{"compound": "AuCsMgTe2", "space_group": "Cmme", "method": "GGA-PBEsol", "effective mass of electrons [m_e]": 0.35}